Computed values

Crystal	Case	Functional	Remark	E_B(Hf 4f7/2) − E_B(substrate Hf 4f7/2) [eV]
pristine (001) facet of m-HfO2	surface Hf atom (bonded to 6 O; 0.9 Å below the adsorbate-free surface's top heavy atom) beside reacted acetylacetone (enol) (split into C5H7O2 (on Hf) and H (on O)), adsorbed at a surface density of 0.95 × 10¹⁴ per cm²	HSE06 ΔSCF on r2SCAN+rVV10 geometries	its lab check passed, but had no case like this; the surface is metastable, as it has a lower form; other products may be lower; less sure for a transition metal in a compound	-0.08